Simulation summary

LaScCN2O2 in P3m1 was studied in mBEEF, where its enthalpy of formation equals -2.3 eV per atom.
Within GGA-PBEsol, K2Tl3InBr6 in C2 is found to have an enthalpy of formation of -1.2 eV per atom.